Formula	Symmetry	Case	Functional	avg. surface energy γs [J m-2]	Isotropic part of the mean tensile surface stress [N/m]
Fe5Co	Cmmm	(130) surface, ending in half a plane of Fe over Fe2Co	r2SCAN	2.74	2.2